We ran HSE on Co6GeSi (space group #225) and found that its theoretical VBM–CBM gap is 0.00 eV.